DFT results

compound; case; theory; remark; result
bare W(110) surface; "surface W atom (bonded to 10 W, and to Hf of the adsorbate; 0.2 Å below the adsorbate-free surface's top heavy atom) beside intact adsorbed HfBr4, 0.88 nm⁻² coverage"; PBEsol ΔSCF on r2SCAN+rVV10 geometries; "its lab check passed, but had no case like this; at best metastable, as a reacted form is lower"; "core-level W 4f7/2 binding energy (from the Fermi level, calibrated to one measured line) 30.61 eV; core-level W 4f7/2 binding-energy shift (relative to the substrate's own line) -0.78 eV"
monoclinic HfO2(010) between W(110) electrodes; "W atom (bonded to 10 W at 2.64 to 3.26 Å and 2 Hf at 3.27 to 3.60 Å; in the electrode's outer plane) in a stack"; r2SCAN ΔSCF; "atoms' shifts narrowly missed their lab check; one small model of the interface"; "core-level W 4f7/2 binding energy (from the Fermi level, calibrated to one measured line) 31.02 eV; core-level W 4f binding-energy shift (relative to the mean line inside the electrode) -0.01 eV"
Mo(110)-(2×1) with 0.5 ML of O in threefold hollow sites; "W atom (in F5W; bonded to 5 F, and to 2 O of the surface) of the adsorbed product of the step WF6 → WF5* + F*, 0.89 nm⁻² coverage"; RPBE ΔSCF on r2SCAN+rVV10 geometries; "its lab check passed, but had no case like this; its calibration, in a metal, may not carry over; the product may have lower forms; less sure for a transition metal in a compound"; core-level W 4f7/2 binding energy (from the Fermi level, calibrated to one measured line) 34.15 eV
α-cristobalite SiO₂(101) with 4.9 Q³ silanols/nm²; "W atom (in F4HOW; bonded to O and 4 F, and to O of the surface) of the adsorbed product of the step O-WF5* + H2O → O-WF4(OH)* + HF (earlier: WF6 binds at O-H and loses F as HF), 0.61 nm⁻² coverage"; r2SCAN ΔSCF on r2SCAN+rVV10 geometries; "its lab check passed, but had no case like this; its calibration, in a metal, may not carry over; the product may have lower forms; less sure, as electrons probably drifted into a level that the hole pulls down; functionals disagree widely; less sure for a transition metal in a compound"; core-level W 4f7/2 binding energy (from the vacuum level of the adsorbate-free surface, calibrated to one measured line) 43.27 eV
W(110)/a-Al₂O₃/W(110) stack with 6.2 extra O atoms per nm²; "W atom (bonded to 2 O at 2.25 to 2.33 Å and 6 W at 2.59 to 3.26 Å; in the electrode's outer plane) in a stack"; LAK ΔSCF on r2SCAN geometries; "atoms' shifts narrowly missed their lab check; one small model of the interface; the stack has a lower, rebuilt form"; "core-level W 4f7/2 binding energy (from the Fermi level, calibrated to one measured line) 31.31 eV; core-level W 4f binding-energy shift (relative to the mean line inside the electrode) 0.12 eV"
orthorhombic Hf0.5Zr0.5O2 between W(001) electrodes; "W atom (bonded to 1 O at 2.25 Å, 8 W at 2.60 to 3.35 Å and 1 Hf at 3.37 Å; in the electrode's outer plane that the polarization points towards) in a stack"; PBEsol ΔSCF on r2SCAN geometries; "atoms' shifts narrowly missed their lab check; one small model of the interface"; "core-level W 4f7/2 binding energy (from the Fermi level, calibrated to one measured line) 30.76 eV; core-level W 4f binding-energy shift (relative to the mean line inside the electrode) -0.28 eV; initial-state part of the W 4f shift (relative to the mean line inside the electrode) -0.09 eV; final-state (screening) part of the W 4f shift (relative to the mean line inside the electrode) -0.19 eV"